Computed values

| crystal | space group | theory | wavelength at the reflectance minimum [nm] | R_min at the reflectivity dip [%] |
|---|---|---|---|---|
| NiFeZrHf | F4̄3m, #216 | r2SCAN | 420 | 42 |
| Rh₆TaSc | Fm3̄m, #225 | r2SCAN | 600 | 55 |